DFT results

[BEEF-vdW on rescaled rev-vdW-DF2 geometries] migration of the H atom deeper into tetragonal WSi₂ at its Si-terminated (112) surface, 1.2 H atoms/nm², from its most stable site up to 2.15 Å deep to that 2.15 to 4.3 Å deep (remark: not checked against measurements): overall barrier (without zero-point energy) = 0.38 eV
[RPBE//r2SCAN+rVV10] aminated m-HfO₂(001) (3.8 bridging NH₂/nm², 3.8 bridging OH/nm²), etch step *Hf + *NH2 + HBr(g) → *Hf-Br + NH3(g) (HBr turning NH2 into NH3), 1.06 nm² cell (remark: not checked against measurements; a better way to the gas may need less; no saddle was found; the surface is metastable, as it has a lower form): overall barrier (largest rise from any state to a later one, desorption included) = 0.26 eV
[rev-vdW-DF2] outward diffusion of O at the Al-terminated Al3Ti(110) surface, 1.4 O atoms/nm², from its most stable site 2.15 to 5 Å deep to that up to 2.15 Å deep (remark: not checked against measurements): overall barrier (without zero-point energy) = 0.20 eV, zero-point correction to the barrier = 0 eV, rate prefactor (300 °C) = 3.4e+12 s⁻¹
[r2SCAN+rVV10] H-covered Si(001)-2×1, strained by +1.5% in its plane, reaction H* + H* → H2(g) (recombinative desorption; both atoms leave one Si atom) with both atoms from the first of two neighbouring top atoms that aren't dimerised (SiH-H and SiH-H), 2.44 nm² cell (remark: this method missed its lab check on barriers; includes a rearrangement after desorption): overall barrier (largest rise from any state to a later one, desorption included) = 1.97 eV
[r2SCAN+rVV10 on rescaled rev-vdW-DF2 geometries] subsurface O migration toward the (111) surface of Al, 2.0 O atoms/nm², from its most stable site up to 2.15 Å deep to that on the surface: overall barrier (without zero-point energy) = 1.23 eV
[r2SCAN+rVV10] Co(0001) with 1.2×10¹⁴ Cl/cm² on its terrace, etch step *CoCl + *Cl → CoCl2(g) (the Co is an adatom, and takes Cl from the terrace), 0.84 nm² cell (remark: not checked against measurements; a higher saddle may lie on the way; the open-shell product is less sure): overall barrier (largest rise from any state to a later one, desorption included) = 3.28 eV
[RPBE//r2SCAN+rVV10] Ge(001)-(2×1):Br, reaction H(g) + Br* → HBr(g) (abstraction by a radical) at a surface Ge atom, 2.56 nm² cell (remark: r2SCAN+rVV10 missed its lab check on barriers; no saddle was found): overall barrier (largest rise from any state to a later one, desorption included) = 0.09 eV
[rev-vdW-DF2] outward diffusion of H at the Ni-terminated δ-Ni2Si(100) surface, axes b < a < c, 1.9 H atoms/nm², from its most stable site up to 2.15 Å deep to that on the surface (remark: not checked against measurements): overall barrier (without zero-point energy) = 0.17 eV, zero-point correction to the barrier = -0.06 eV, rate prefactor (300 °C) = 1.1e+13 s⁻¹